Computed values

orthorhombic Cd₃ZnS₃Se in #38
functional: TASK
hole effective mass (harmonic mean over directions): 0.454 m_e
median optical excitation energy: 7.351 eV

rhombohedral Ge₅S₂Se₂Te in #160
functional: DFT (PBEsol)
remark: doubtful: it relaxed to a cell whose proportions differ from the given one's by over 8%
hole effective mass (harmonic mean over directions): 0.204 m_e

C6H2B2Cl2O4 in P-1, at 4 GPa
functional: r²SCAN+D4
remark: doubtful
hole effective mass (harmonic mean over directions): 1.274 m_e

rhombohedral Ca₆W₂N₆O in #148
functional: r²SCAN+rVV10
hole effective mass (harmonic mean over directions): 0.972 m_e
median optical excitation energy: 5.587 eV

orthorhombic C₆H₂Br₂N₂O in #19, at 1 GPa
functional: HSE12s
remark: doubtful
hole effective mass (harmonic mean over directions): 4.430 m_e

C4H3P3 in Pc
functional: rVV10
remark: doubtful
hole effective mass (harmonic mean over directions): 2.451 m_e

tetragonal In₂CS in #122, +4.5% uniaxial strain along [110]
functional: DFT-LDA
hole effective mass (harmonic mean over directions): 0.180 m_e
E(ε) − E(0): 12.01 meV atom⁻¹
σ_uniaxial (tensile > 0): 4.149 GPa

cubic Rb₂AgLuF₆ in #225
functional: DFT-LDA
hole effective mass (harmonic mean over directions): 2.048 m_e

tetragonal CH₄N₂S in #113
functional: DFT-LDA
hole effective mass (harmonic mean over directions): 1.938 m_e

Al5PAs3Sb in Imm2
functional: rev-vdW-DF2
remark: doubtful
hole effective mass (harmonic mean over directions): 0.391 m_e

orthorhombic Ba₄AgGaO₆ in #63, at 20 GPa
functional: r2SCAN meta-GGA
hole effective mass (harmonic mean over directions): 1.263 m_e

PbZrO3 in Amm2, +4.5% shear strain between [100] and [010]
functional: optB88-vdW
hole effective mass (harmonic mean over directions): 0.611 m_e
E(ε) − E(0): 6.401 meV atom⁻¹
σ_shear: 3.088 GPa

Sn₄Se₃Te, sheet, +0.75% biaxial strain in its plane
functional: GLLB-SC
hole effective mass (harmonic mean over directions): 0.239 m_e

tetragonal Sr₄MgTe₅ in #139
functional: DFT (PBEsol)
hole effective mass (harmonic mean over directions): 0.344 m_e

tetragonal Cs₂MnF₂Br₄ in #139
functional: WC
remark: doubtful
hole effective mass (harmonic mean over directions): 0.997 m_e

S in C2/c
functional: rev-vdW-DF2
hole effective mass (harmonic mean over directions): 0.401 m_e

triclinic Mg₂V₂O₇ in #2, +3% biaxial strain in the (001) plane, other dimensions held
functional: r²SCAN+D3(BJ)
hole effective mass (harmonic mean over directions): 3.465 m_e

trigonal LuAgMo₂O₈ in #164, at 5 GPa
functional: r²SCAN+SOC
remark: doubtful
hole effective mass (harmonic mean over directions): 5.919 m_e

K2NiF4-type Sr₂TiO₄, +1.5% biaxial strain in the (001) plane
functional: mBJ
hole effective mass (harmonic mean over directions): 1.849 m_e

tetragonal Ca₄ZnO₅ in #79
functional: DFT-LDA
remark: doubtful
hole effective mass (harmonic mean over directions): 1.950 m_e

C10H8BrN3O2 in P21/m, +2% biaxial strain in the (001) plane, other dimensions held
functional: HSE06+D3(BJ)
remark: doubtful: the k-points may have missed a band edge, or a crossing of bands
hole effective mass (harmonic mean over directions): 4.828 m_e

rhombohedral NaLi₂Rh₃S₆ in #148
functional: r2SCAN meta-GGA
hole effective mass (harmonic mean over directions): 1.332 m_e

monoclinic Cd₃Zn₂Te₄Se in #8
functional: SG4
hole effective mass (harmonic mean over directions): 0.150 m_e

trigonal Na₂SrMnP₂O₈ in #164
functional: HLE16
remark: doubtful
hole effective mass (harmonic mean over directions): 2.273 m_e